MgAg2ZrSe4 (magnesium silver zirconium selenide) [I-42m] was studied in CAM-B3LYP, where its computed band gap equals 5.1 eV.
Hf3ZrTi2Au3Cu3 [Cmm2] was studied in r2SCAN meta-GGA, where its density equals 12.04 g/cm³, its mean distance to the nearest neighbour equals 2.738 Å, its lattice constant a equals 4.714 Å, its lattice constant b equals 14.15 Å, its lattice constant c equals 6.217 Å and its mean distance from Ti to its 14 nearest neighbours equals 3.041 Å.
Within DFT (PBEsol), HfZrSiP [R3m] is found to have a bulk modulus of 132 GPa.
Within DFT (PBEsol), Cu2MgSiSe2Te2 [Fmm2] is found to have a lowest optical phonon at the zone centre (negative if imaginary) of 43.35 cm⁻¹.
NaSr2O6I [R-3] was studied in PBEsol+D3(BJ), where its mean electron mass equals 0.60 electron masses.
Ta2WV intermetallic [P4/mmm] was studied in r2SCAN meta-GGA, where its density of states within about 0.2 eV of the Fermi level equals 1.202 states/eV per atom, its mean Fermi velocity equals 4.917 10⁵ m/s, its Drude plasma energy (mean over directions) equals 7.554 eV, its Drude plasma energy (in the basal plane) equals 7.560 eV, its Drude plasma energy (along c) equals 7.541 eV and its resistivity times mean free path, ρλ (mean over directions) equals 5.101 10⁻¹⁶ Ω m².
Within HSE06 hybrid DFT, MgCu4In intermetallic [F-43m] is found to have a computed band gap of 0.0 eV.
K2Cd2OSe2 [C2/m] (+3% (010) biaxial strain) was studied in DFT-LDA (remark: without LO-TO splitting), where its top optical phonon equals 550 cm⁻¹.
Within HISS, CsZn4BiAs2 [P4/mmm] (remark: doubtful) is found to have a computed band gap of 0.4 eV.
Within SevenNet-0 (machine-learned potential), MgMnPt2 intermetallic [Pmmm] (at 1.5 gigapascals) is found to have a highest zone-centre vibration of the computed cell of 276.0 cm⁻¹.
Within r2SCAN meta-GGA, RhCuAg4 [Pmmm] (remark: without LO-TO splitting) is found to have a top optical phonon of 193 cm⁻¹.
Mg3HgO4 [R-3m] was studied in PBEsol+D3(BJ)+U, where its computed band gap equals 1.3 eV.